Within diffusion Monte Carlo on cohesion (with LDA's fixed nodes), monoclinic BeAs$_2$ [C2/c] is found to have a diffusion Monte Carlo cohesive energy of 3.30 eV atom⁻¹.
CoNi5 [C2/m] was studied in r2SCAN meta-GGA, where its E$_{form}$ equals 0.00 eV atom⁻¹.
trigonal Ti$_3$Pt$_3$ZnSb$_2$ [P3m1] was studied in r2SCAN meta-GGA, where its total magnetic moment per atom equals 0.00 Bohr magnetons per atom.
Within r2SCAN+rVV10, FrCuNpTe3 [Cmmm] is found to have a maximum magnetic moment on an individual atom of 3.28 μB, a magnetic polarization J of 0.00 T and an E(lowest non-FM order) − E(FM) of -1 meV per magnetic atom.
Tl2PtI4Cl2 [P42/mnm] was studied in r2SCAN+rVV10, where its total magnetic moment per atom equals 0.00 Bohr magnetons per atom.
RbDy2CuSe4 [Cmcm] was studied in DFT (PBE) (remark: 4f moments left out), where its total magnetic moment per atom equals 0.00 Bohr magnetons per atom.
Within r2SCAN+rVV10, CuCdSCl [P2/m] is found to have an E$_{form}$ of -0.73 eV atom⁻¹.
Within r2SCAN meta-GGA, K2NiF4-type Rb$_2$NiF$_4$ is found to have an E$_{form}$ of -2.71 eV atom⁻¹.